With TASK, we obtain for V_Si near the SiO₂/Si₀.₇₅Ge₀.₂₅(001) interface (Si₀.₇₅Ge₀.₂₅ pseudomorphic to Si) (3.5 Å into the Si0.75Ge0.25 from interface 1) (remark: one site in one model; shallow levels aren't counted; a nearby site is lower; a lower state of another sort isn't counted; includes a wider rearrangement of the stack) a stable charge state q at E_F = E_V (Si₀.₇₅Ge₀.₂₅) of 0.00 e and a stable charge state at the CBM of Si₀.₇₅Ge₀.₂₅ of -2 e.